## Sn2Si3C2Ge3 (space group No. 119)
r2SCAN results
remark: doubtful: the average over energy may be far from the value at the Fermi level itself, and can even change the other way
density of electronic states g(E) within roughly 0.4 eV on either side of the Fermi level: 0.093 states/eV per atom

## Ni2SnSb (space group P-6m2), neutral Sb vacancy, 32-atom cell, from the pure elements
PBEsol results
defect formation energy: 2.95 eV

## (110) Co2Mo2W surface (space group No. 107), 8.8 Å film
PBEsol results
surface formation energy: 2.77 J/m²

## VSr3N3 (space group No. 63), neutral interstitial N, 28-atom cell
HISS results
remark: doubtful: differences from other cells or methods may come from unequal k-meshes, smearings or other settings
maximum spin magnetic moment on a single atom: 0.661 μ_B

## Ni4Co2FeMn (space group No. 123), Ru dopant on a Co site (next to 4 Mn and 8 Ni), 1 in 8
r2SCAN results
remark: doubtful
net spin magnetisation per cell: 49.56 μ_B

## Y3PtIn5 (space group P-62m), (10-10) surface, 6.4 Å film
HSE06 results
calculated bandgap energy: 0.00 eV

## (100) AlPd2LaMg surface (space group No. 129), 12.8 Å film
WC results
work function: 3.10 eV

## (11-20) YSr2SbO6 surface (space group No. 148), 5.9 Å film
vdW-DF2 results
ionization energy: 5.34 eV